amorphous InGaZnO₄ with a surface OH density of 6.9 nm⁻², reaction O-H* + SnMe(NMe2)3 → O-SnMe(NMe2)2* + HNMe2 (first ligand exchange), in-plane supercell area of 1.16 nm² by RPBE//r²SCAN+rVV10 (remark: not checked against measurements; one patch of a glass that a learned potential made) → reactant adsorption energy (negative if bound) 0.18 eV, ΔE_rxn (separated reactants → separated products) -0.75 eV, energy of the adsorbed products relative to the separated reactants, prior to desorption -0.67 eV, volatile by-product desorption energy -0.07 eV
gas-phase abstraction Ir(EtCp)(CO)2 + O → Ir(cyclo[C(CH2CH2)CHCHCHCH])(CO)2 + OH by transition-state theory with Eckart tunneling on ωB97M-V//ωB97X-D3(BJ) (remark: not checked against measurements) → base-10 logarithm of the limiting high-pressure rate constant k∞ in cm³ molecule⁻¹ s⁻¹ at 100 °C -10.9, base-10 logarithm of the limiting high-pressure rate constant k∞ in cm³ molecule⁻¹ s⁻¹ at 200 °C -11.3, base-10 logarithm of the limiting high-pressure rate constant k∞ in cm³ molecule⁻¹ s⁻¹ at 300 °C -11.5, base-10 logarithm of the limiting high-pressure rate constant k∞ in cm³ molecule⁻¹ s⁻¹ at 400 °C -11.6